According to PBEsol, a rock-salt GdN(110) slab (film thickness 7.0 Å) has an ionization potential (IP) of 2.2 eV.

At the PW91 level, the (100) surface of CuGaS2 (Pmn21) (3.8 Å film) shows an ionization potential (IP) of 5.3 eV.

At the HSE06@PBE level, a thin film exposing the (0001) face of Si3N4 (about 7 Å thick, with phosphorus in place of the outermost nitrogen) shows an ionization potential (IP) of 6.7 eV.

According to HSE06@PBE, a LiSrSbS3(001) slab (P21/c) (film thickness 12.1 Å) has an ionization potential (IP) of 5.5 eV.